Simulation summary

* triclinic C6H10FNO4 in P-1, no. 2: r2SCAN+rVV10 electrons per atom (filled shells, C 2p) 2.5, band centre from the valence band top (filled shells, C 2p) -4.74 eV, electrons per atom (filled shells, H 1s) 0.6, band centre from the valence band top (filled shells, H 1s) -4.98 eV, electrons per atom (filled shells, O 2p) 4.6, band centre from the valence band top (filled shells, O 2p) -3.12 eV
* CaLaFeO4 in C2221: r2SCAN+U electrons per atom (filled shells, O 2p) 5.1, band centre from the valence band top (filled shells, O 2p) -2.54 eV
* monoclinic CsFeAsF6 in C2, no. 5: r2SCAN+U electrons per atom (filled shells, Cs 5p) 6.0, band centre from the valence band top (filled shells, Cs 5p) -7.26 eV, electrons per atom (filled shells, Fe 3d) 6.1, band centre from the valence band top (filled shells, Fe 3d) -3.08 eV, electrons per atom (filled shells, As 4s) 1.6, band centre from the valence band top (filled shells, As 4s) -8.49 eV
* tetragonal SrAgTeF in P4/nmm, no. 129: r2SCAN electrons per atom (filled shells, Ag 4d) 9.9, band centre from the valence band top (filled shells, Ag 4d) -4.04 eV, electrons per atom (filled shells, Te 5s) 1.8, band centre from the valence band top (filled shells, Te 5s) -10.95 eV, electrons per atom (filled shells, Te 5p) 5.1, band centre from the valence band top (filled shells, Te 5p) -2.27 eV
* tetragonal Zr-Pd-Pt compound ZrPd6Pt2 in P42/mnm, no. 136: r2SCAN electrons per atom (filled shells, Zr 4d) 2.7, band centre from the Fermi level (filled shells, Zr 4d) -3.25 eV, electrons per atom (filled shells, Pd 4d) 9.3, band centre from the Fermi level (filled shells, Pd 4d) -2.71 eV, electrons per atom (filled shells, Pt 5d) 9.0, band centre from the Fermi level (filled shells, Pt 5d) -3.02 eV
* Cs4ZnGe2O7 in P-1: r2SCAN electrons per atom (filled shells, Cs 5p) 5.9, band centre from the valence band top (filled shells, Cs 5p) -7.38 eV, electrons per atom (filled shells, Zn 3d) 9.9, band centre from the valence band top (filled shells, Zn 3d) -5.15 eV, electrons per atom (filled shells, Ge 4s) 0.5, band centre from the valence band top (filled shells, Ge 4s) -6.72 eV
* tetragonal cesium rubidium gold oxide (CsRb2AuO) in P4/mmm, no. 123: r2SCAN+rVV10 electrons per atom (filled shells, Cs 5p) 5.9, band centre from the Fermi level (filled shells, Cs 5p) -9.41 eV, electrons per atom (filled shells, Rb 4p) 6.0, band centre from the Fermi level (filled shells, Rb 4p) -12.01 eV, electrons per atom (filled shells, Au 5d) 9.9, band centre from the Fermi level (filled shells, Au 5d) -3.96 eV
* cubic La-Fe-Bi compound La12Fe6Bi in Im-3, no. 204: r2SCAN electrons per atom (filled shells, Bi 6s) 1.7, band centre from the Fermi level (filled shells, Bi 6s) -10.91 eV, electrons per atom (filled shells, Bi 6p) 3.7, band centre from the Fermi level (filled shells, Bi 6p) -2.52 eV
* orthorhombic Ca-Zn-Ga-Al compound CaZn2GaAl in Imm2, no. 44: r2SCAN electrons per atom (filled shells, Zn 3d) 10, band centre from the Fermi level (filled shells, Zn 3d) -7.49 eV, electrons per atom (filled shells, Ga 4s) 1.4, band centre from the Fermi level (filled shells, Ga 4s) -6.51 eV, electrons per atom (filled shells, Ga 4p) 3.1, band centre from the Fermi level (filled shells, Ga 4p) -2.54 eV
* monoclinic gold aluminum sulfide (AuAlS2) in C2, no. 5: r2SCAN electrons per atom (filled shells, Au 5d) 9.6, band centre from the valence band top (filled shells, Au 5d) -3.36 eV, electrons per atom (filled shells, Al 3p) 1.6, electrons per atom (filled shells, S 3p) 4.7, band centre from the valence band top (filled shells, S 3p) -3.34 eV
* tetragonal Ti-Rh-Pd compound TiRh2Pd in P4/mmm, no. 123: r2SCAN electrons per atom (filled shells, Ti 3d) 2.7, band centre from the Fermi level (filled shells, Ti 3d) -2.43 eV, electrons per atom (filled shells, Rh 4d) 8.3, band centre from the Fermi level (filled shells, Rh 4d) -2.73 eV, electrons per atom (filled shells, Pd 4d) 9.1, band centre from the Fermi level (filled shells, Pd 4d) -3.75 eV
* PaPuGa6 in P-6m2: r2SCAN electrons per atom (filled shells, Pa 6d) 3.2, band centre from the Fermi level (filled shells, Pa 6d) -2.81 eV, electrons per atom (filled shells, Pa 5f) 1.6, band centre from the Fermi level (filled shells, Pa 5f) -0.70 eV, electrons per atom (filled shells, Pu 6d) 2.7, band centre from the Fermi level (filled shells, Pu 6d) -3.05 eV
* In3Se4 in C2/m: r2SCAN+rVV10 electrons per atom (filled shells, In 5s) 1.1, band centre from the Fermi level (filled shells, In 5s) -5.86 eV, electrons per atom (filled shells, In 5p) 1.5, electrons per atom (filled shells, Se 4p) 4.5, band centre from the Fermi level (filled shells, Se 4p) -3.38 eV
* tetragonal scandium telluride (Sc5Te) in P4/mmm, no. 123: r2SCAN electrons per atom (filled shells, Sc 3d) 1.9, band centre from the Fermi level (filled shells, Sc 3d) -0.97 eV, electrons per atom (filled shells, Te 5s) 1.7, band centre from the Fermi level (filled shells, Te 5s) -12.64 eV, electrons per atom (filled shells, Te 5p) 4.6, band centre from the Fermi level (filled shells, Te 5p) -4.41 eV
* tetragonal CrTiGeO6 in P42nm, no. 102: r2SCAN+U electrons per atom (filled shells, Ge 4p) 0.9, band centre from the valence band top (filled shells, Ge 4p) -5.26 eV, electrons per atom (filled shells, O 2p) 4.9, band centre from the valence band top (filled shells, O 2p) -3.13 eV
* tetragonal Sr-Pt-Au-Al compound SrPtAuAl2 in P4/nmm, no. 129: r2SCAN electrons per atom (filled shells, Pt 5d) 9.2, band centre from the Fermi level (filled shells, Pt 5d) -3.72 eV, electrons per atom (filled shells, Au 5d) 9.7, band centre from the Fermi level (filled shells, Au 5d) -5.30 eV, electrons per atom (filled shells, Al 3p) 2.3, band centre from the Fermi level (filled shells, Al 3p) -3.15 eV